[HSE06] an N dangling bond (backed by three Ga) with added H near the interface of Al2O3 on GaN(0001), 1.2 Å into the GaN from interface 2, the N face, (000-1), of GaN against Al2O3 (remark: one site in one model; a lower structure may be missing; not checked against measurements): binding energy (positive if bound) relative to interstitial H 5.1 Å into the GaN (Fermi level at the VBM of GaN) = 1.75 eV, binding energy (positive if bound) relative to interstitial H 5.1 Å into the GaN (Fermi level at mid-gap of GaN) = 3.03 eV, binding energy (positive if bound) relative to interstitial H 5.1 Å into the GaN (Fermi level at the CBM of GaN) = 2.34 eV